We ran r2SCAN on InSb (space group F-43m) doped with 9.0×10²⁰ cm⁻³ Si occupying 6.25% of the Sb sublattice (without spin-orbit coupling, r2SCAN+rVV10 cell size and shape kept as before doping, periodically spaced neutral dopants) (remark: not checked against measurements) and found that its M_rms·V_cell for dopant scattering of holes (q = 0.68 Å⁻¹, states 0.27 eV from Ev) is 35 eV Å³.
We ran r2SCAN on CdTe (space group F-43m) doped with 4.5×10²⁰ cm⁻³ Na occupying 3.12% of the Cd sublattice (without spin-orbit coupling, r2SCAN+rVV10 cell size and shape kept as before doping, periodically spaced neutral dopants) (remark: not checked against measurements) and found that its M_rms·V_cell for dopant scattering of holes (q = 0.48 Å⁻¹, states 0.18 eV from Ev) is 43 eV Å³.
We ran LAK on r2SCAN geometries on GaAlAs₂ (P-4m2) with a substitutional Si concentration of 6.8×10²⁰/cm³ (3.12% of As lattice sites) (neutral dopants arranged periodically in an ordered alloy, fixed undoped r2SCAN cell, without spin-orbit interaction) (remark: not checked against measurements) and found that its M_rms·V_cell for dopant scattering of holes (q = 0.55 Å⁻¹, states 0.21 eV from Ev) is 10 eV Å³.
When GaSb (F-43m) with Be on 6.25% of the Ga sites (1.1×10²¹ cm⁻³) (periodic array of neutral dopants, at the undoped r2SCAN+rVV10 lattice, no spin-orbit coupling) is calculated with r2SCAN (remark: not checked against measurements), the M_rms·V_cell for dopant scattering of holes (q = 0.73 Å⁻¹, states 0.32 eV from Ev) is 16 eV Å³.